Calculated properties

Crystal & Symmetry & Method & Lowest photon energy with direct absorption coefficient α_dir ≥ 1 μm⁻¹ [eV] & Theoretical E_onset − E_g [eV] & Lowest photon energy with direct absorption coefficient α_dir ≥ 10 μm⁻¹ [eV] & Direct absorption coefficient at 589 nm [per μm] & η_max of an ideal 0.5 μm thick solar cell (direct transitions only) [%] \\
\hline
tetragonal C14H18Cl2HgN2 & P-4b2 & r2SCAN+rVV10 shifted to the HSE06 gap & 4.53 & 0.43 & 5.33 & 0.00 & 0.0 \\
monoclinic TlNbO4 (thallium niobium oxide) & P2/c & r2SCAN shifted to the HSE06 gap & 3.68 & 0.12 & 4.10 & 0.00 & 0.6 \\
orthorhombic CsGeF5 & Imma & r2SCAN shifted to the HSE06 gap & 8.66 & 0.76 & 9.06 & 0.00 & 0.0 \\
monoclinic Cs5NaBr6 (cesium sodium bromide) & C2/m & r2SCAN+rVV10 shifted to the HSE06 gap & 5.39 & 0.03 & 6.01 & 0.00 & 0.0 \\
trigonal Na5Cr(PO4)2F2 & P-3 & r2SCAN+U shifted to the HSE06 gap & 5.62 & 0.37 & 5.92 & 0.00 & 0.0 \\
triclinic C18H16N2O6 & P-1 & r2SCAN+rVV10 shifted to the HSE06 gap & 3.40 & 0.12 & 4.34 & 0.00 & 1.6 \\
Rb4CuCd3F12 & I4/mmm & r2SCAN shifted to the HSE06 gap & 4.18 & 0.16 & 7.01 & 0.00 & 0.0 \\
rhombohedral Ba2SrV2O8 (barium strontium vanadium oxide) & R3m & r2SCAN shifted to the HSE06 gap & 5.50 & 0.15 & 5.54 & 0.00 & 0.0 \\